First-principles data

CCSD(T)//PBE0-D3(BJ) predicts that the gas-phase reaction YCp2(OEt) → YCp2 + OEt (remark: not checked against measurements; the program warned about an electronic state) has a bond dissociation energy at 298 K (as an enthalpy) of 487.6 kJ/mol. DFT (r2SCAN) predicts that gold replacing platinum at the intrinsic stacking fault on the (111) plane in Pt (space group #225) (remark: not checked against measurements) has a ΔE<sub>seg</sub> (site adjacent to the fault plane, nearest position, negative = segregation favored) of -0.072 eV. scalar-relativistic r2SCAN predicts that a two-atom system of uncharged Sb and Ta in free space (lowest state identified, negative values mean the tantalum end is negative) has a dipole moment function μ(R) at R = 1.5 Å of -0.22 D, a dipole moment function μ(R) at R = 1.6 Å of 0.27 D, a dipole moment function μ(R) at R = 1.8 Å of 1.78 D, a dipole moment function μ(R) at R = 2 Å of 2.90 D, a dipole moment function μ(R) at R = 2.2 Å of 3.53 D and a dipole moment function μ(R) at R = 2.4 Å of 3.90 D. DFT (r2SCAN) predicts that Ag at the Σ5 (001) twist grain boundary in fcc Cu (one solute per 0.64 nm² of boundary area) (remark: only its sign was checked against measurements) has a Rice-Wang embrittlement energy per solute atom, signed negative for embrittlers and positive for cohesion enhancers, solute at its lowest-energy site on either fracture surface of -0.22 eV and a change in work of separation per unit area (solute at its most stable site on either fracture surface) of -0.06 J/m^2. B2GP-PLYP-D3(BJ)//ωB97X-D3(BJ) gives the gas-phase DEA reaction InHI<sub>2</sub> + e⁻ → InI<sub>2</sub> + H⁻ (remark: not checked against measurements) a thermodynamic energy threshold E<sub>thr</sub> at 0 K of 2.03 eV. ωB97M-V//ωB97X-D3(BJ) predicts that gaseous GeI3 (name: triiodogermyl radical) has an energy of the relaxed cation relative to the cation at the neutral geometry of -0.81 eV and an E(anion//anion) − E(anion//neutral) of -0.80 eV. DD-RSH-CAM gives Ni<sub>Ge</sub> in Ge-I a minimum Ni–Ge interatomic distance in charge state 0 of 2.40 Å, a nickel displacement from the lattice site in the 0 charge state of 0.22 Å, a minimum Ni–Ge interatomic distance in charge state -1 of 2.38 Å, a nickel displacement from the lattice site in the -1 charge state of 0.13 Å, a minimum Ni–Ge interatomic distance in charge state -2 of 2.39 Å and a nickel displacement from the lattice site in the -2 charge state of 0.11 Å. HISS predicts that the Cl<sub>i</sub>-Sb<sub>Si</sub> complex in Si-I (μ<sub>tot</sub>(q = +1) = 1 μB, μ<sub>tot</sub>(q = 0) = 0 μB, q = +1 in a metastable atomic configuration) (remark: it has rearranged away from the named sites; one charge is never the lowest (negative U); the pair isn't bound at some charges; other motions may carry the capture; one vibration describes it poorly; such barriers missed their lab check, and real ones can be far lower) has a nonradiative electron capture barrier in the Marcus approximation, charge state +1 before capture of 0.45 eV. hybrid DFT (HSE06) gives interstitial B in 4H-SiC (space group P63mc) (4H polytype, charge 0, spin 1/2, about Cs symmetry, nucleus: Si with 4 C at 1.86 to 1.90 Å, 4.38 Å from the atom with the most spin, mean of 2 alike) (remark: this charge is never the stable one; rough, as it's sensitive to the k-mesh; the isotropic part lacks core polarization) a ²⁹Si A-tensor principal component of least magnitude of -11.5 MHz, a ²⁹Si A-tensor principal component of second-largest magnitude of -11.7 MHz and a ²⁹Si A-tensor eigenvalue of greatest magnitude of -14.6 MHz. ωB97M-V//ωB97X-D3(BJ) predicts that the gas-phase dissociation ZnHCl⁺ → ZnH⁺ + Cl (remark: not checked against measurements) has a fragmentation energy at 0 K of 1.15 eV. HISS gives an interstitial O<sub>2</sub> molecule in a-GaZnO with Ga:Zn = 1:5 (mean of sites neighboring voids, ε<sub>F</sub> at the CBM, chemical potential set by O<sub>2</sub> gas) (remark: a learned potential made the glass; not checked against measurements, and a related check on crystals missed; without dispersion) a formation energy of the defect in the 0 charge state of 0.83 eV, a formation energy of the defect in the -1 charge state of -0.58 eV and a formation energy of the defect in the -2 charge state of -1.68 eV. ωB97X-D3(BJ) gives gaseous ScBr2(NH2)⁻ (doublet, anion of: amidodibromoscandium) a Sc partial atomic charge (Hirshfeld) of 0.16 e, a q<sub>Hirshfeld</sub> per Br atom of -0.41 e, a Hirshfeld charge of the amido ligand of -0.34 e, a Hirshfeld spin population on the Sc atom of 0.94, a Hirshfeld ρ<sub>s</sub> per Br atom of 0.02 and a Hirshfeld spin population of the amido group of 0.02.